First-principles data

clean bixbyite In2O3(111) surface, C atom (bonded to O and 2 C) of intact adsorbed acetylacetone (enol), coverage 0.56 per nm² / r²SCAN ΔSCF on r²SCAN+rVV10 geometries (remark: at best metastable, as a reacted form is lower) / C 1s core-level binding energy (CLBE, from the surface's pre-adsorption vacuum level, aligned to one measured peak) 291.07 eV
clean Co(0001) surface, C atom (bonded to 2 O and C, and to Co of the surface) of intact adsorbed CF3COOH, coverage 1.19 per nm² / PBEsol ΔSCF on r²SCAN+rVV10 geometries (remark: its lab check passed, but had no case like this) / binding energy of the C 1s photoemission line (zero at the Fermi level, calibrated using one measured line) 286.59 eV
H:Si0.5Ge0.5(100)-(2×1) with both atoms of every dimer singly H-terminated, C atom (in C9H21O3Ti; bonded to H, O and 2 C; one of 3 alike) of the adsorbed product of the step Si-H* + Ti(OiPr)4 → Si-Ti(OiPr)3* + iPrOH, coverage 0.82 per nm² / HSE06 ΔSCF on r²SCAN+rVV10 geometries (remark: its lab check passed, but had no case like this; one random arrangement of the alloy; the product may have lower forms) / C 1s core-level binding energy (CLBE, from the surface's pre-adsorption vacuum level, aligned to one measured peak) 291.39 eV
bare Ru(0001), C atom (bonded to 3 H and C; one of 4 alike) of intact adsorbed Zr(NEtMe)4, coverage 0.63 per nm² / RPBE ΔSCF on r²SCAN+rVV10 geometries (remark: its lab check passed, but had no case like this) / binding energy of the C 1s photoemission line (zero at the Fermi level, calibrated using one measured line) 284.69 eV
bare TiN (100) substrate, C atom (bonded to N and 4 Ti of the surface) of reacted CF (split into C (on N and Ti) and F (on Ti)), coverage 0.86 per nm² / PBEsol ΔSCF on r²SCAN+rVV10 geometries (remark: its lab check passed, but had no case like this; other products may be lower) / binding energy of the C 1s photoemission line (zero at the Fermi level, calibrated using one measured line) 283.54 eV
clean Ir(111) surface, C atom (bonded to H, 2 C and Ru; C-C 1.50 Å, C-Ru 2.16 Å) of intact adsorbed RuCp2, coverage 0.98 per nm² / RPBE ΔSCF on r²SCAN+rVV10 geometries (remark: its lab check passed, but had no case like this; partly dissociated, with a bond stretched by over 18%; at best metastable, as a reacted form is lower) / binding energy of the C 1s photoemission line (zero at the Fermi level, calibrated using one measured line) 283.58 eV
bare Rh(111), C atom (bonded to H and 2 C, and to Rh of the surface; one of 4 alike) of intact adsorbed CpH, coverage 1.01 per nm² / r²SCAN ΔSCF on r²SCAN+rVV10 geometries (remark: its lab check passed, but had no case like this) / binding energy of the C 1s photoemission line (zero at the Fermi level, calibrated using one measured line) 283.70 eV
clean Pt(111) surface, C atom (bonded to H and 2 C, and to Pt of the surface; one of 5 alike) of intact adsorbed aniline, coverage 0.94 per nm² / PBEsol ΔSCF on r²SCAN+rVV10 geometries (remark: its lab check passed, but had no case like this) / binding energy of the C 1s photoemission line (zero at the Fermi level, calibrated using one measured line) 284.54 eV
clean β-Si3N4(0001) surface, C atom (in C5H5Mg; bonded to H, 2 C and Mg; one of 2 alike) of reacted MgCp2 (split into C5H5Mg (on N and Si) and C5H5 (on Si)), coverage 0.67 per nm² / PBEsol ΔSCF on r²SCAN+rVV10 geometries (remark: its lab check passed, but had no case like this; the surface is metastable, as it has a lower form; other products may be lower) / C 1s core-level binding energy (CLBE, from the surface's pre-adsorption vacuum level, aligned to one measured peak) 290.28 eV
Si(100)-(2×1), with one F on each dimer atom, C atom (in C2H5O; bonded to 2 H, O and C) of reacted Si(OEt)4 (split into C6H15FO3Si (with F from the slab, with no bond to the surface) and C2H5O (on Si)), coverage 0.85 per nm² / HSE06 ΔSCF on r²SCAN+rVV10 geometries (remark: its lab check passed, but had no case like this; other products may be lower) / C 1s core-level binding energy (CLBE, from the surface's pre-adsorption vacuum level, aligned to one measured peak) 291.83 eV
hydroxylated wurtzite-phase ZnO(10-10) carrying 3.0 terminal and 3.0 bridging OH with 3.0 co-adsorbed H2O per nm², C atom (in C2H5S; bonded to 3 H and C) of reacted EtSH (split into C2H5S (on Zn) and H2O (with OH from the slab, with no bond to the surface)), coverage 0.75 per nm² / HSE06 ΔSCF on r²SCAN+rVV10 geometries (remark: its lab check passed, but had no case like this; other products may be lower) / C 1s core-level binding energy (CLBE, from the surface's pre-adsorption vacuum level, aligned to one measured peak) 289.31 eV
clean Ta(110) surface, C atom (in C4F2; bonded to F and C, and to 3 Ta of the surface) of reacted hexafluorobutadiene (split into 4 × F (on Ta) and C4F2 (on Ta)), coverage 0.81 per nm² / RPBE ΔSCF on r²SCAN+rVV10 geometries (remark: its lab check passed, but had no case like this; other products may be lower) / binding energy of the C 1s photoemission line (zero at the Fermi level, calibrated using one measured line) 285.17 eV
clean Al(111) surface, C atom (bonded to H, 2 C and Co; one of 2 alike) of intact adsorbed CoCp(CO)2, coverage 0.91 per nm² / PBEsol ΔSCF on r²SCAN+rVV10 geometries (remark: its lab check passed, but had no case like this; partly dissociated, with a bond stretched by over 18%) / binding energy of the C 1s photoemission line (zero at the Fermi level, calibrated using one measured line) 284.35 eV
hydroxylated anatase TiO2(001) slab with 4.7 terminally bound OH per nm² of surface, C atom (bonded to H, N and C; one of 2 alike) of intact adsorbed pyridine, coverage 0.78 per nm² / HSE06 ΔSCF on r²SCAN+rVV10 geometries (remark: the real surface's full reconstruction is left out) / C 1s core-level binding energy (CLBE, from the surface's pre-adsorption vacuum level, aligned to one measured peak) 291.34 eV
hydroxylated monoclinic HfO2(-111), with 2.3 terminal OH, 2.3 bridging OH and 2.3 H2O per nm², C atom (bonded to 3 F and C; one of 2 alike) of intact adsorbed hexafluoroacetylacetone (enol), coverage 0.76 per nm² / PBEsol ΔSCF on r²SCAN+rVV10 geometries (remark: its lab check passed, but had no case like this; at best metastable, as a reacted form is lower; a bond of the surface opens) / C 1s core-level binding energy (CLBE, from the surface's pre-adsorption vacuum level, aligned to one measured peak) 296.58 eV
uncovered, distorted (100) face of TaN in its cubic phase, C atom (bonded to O and Co, and to Ta of the surface; one of 4 alike) of intact adsorbed dicobalt hexacarbonyl tert-butylacetylene, coverage 0.65 per nm² / r²SCAN ΔSCF on r²SCAN+rVV10 geometries (remark: its lab check passed, but had no case like this; the thin slab distorts; the surface is metastable, as it has a lower form; a lower magnetic state wasn't used; partly dissociated, with a bond stretched by over 18%; the slab is probably too thin, so it may be 0.4 eV off) / binding energy of the C 1s photoemission line (zero at the Fermi level, calibrated using one measured line) 285.02 eV